| Compound | Case | Functional | d_Fe–N (3 nearest N) [angstrom] | Force constant k of the Fe–N stretch (3 nearest N atoms) [eV/Å²] | d_Fe–Al (3 nearest Al) [angstrom] | Force constant k of the Fe–Al stretch (3 nearest Al atoms) [eV/Å²] | d(Fe–Al) for the 4th–6th nearest Al atoms [angstrom] | Fe–Al stretching force constant for the 4th to 6th nearest Al atoms [eV/Å²] |
|---|---|---|---|---|---|---|---|---|
| AlN | iron interstitial defect (Feᵢ), neutral, 2 unpaired electrons | HSE | 2.03 | 9.6 | 2.27 | 6.8 | 2.27 | 7.4 |